Calculated properties

Compound & Case & Functional & Remark & Result \\
\hline
rock salt Ga0.75Sc0.25N with Y on 4.17% of the cation sites & stress-free, one quasi-random Ga34Sc12Y2N48 cell & DFT (r2SCAN) & not checked against measurements & lattice constant a 4.333 Å \\
SiHMe3 adsorbed on bare α-Al2O3(0001) & coverage 0.73 per nm², reacted: split into SiC2H7 (on Al and O) and CH3 (on Al), 1 Si-C bond opened & r²SCAN+rVV10 & not checked against measurements; other products may be lower & reactive adsorption energy from the gas (negative if exothermic) -1.24 eV \\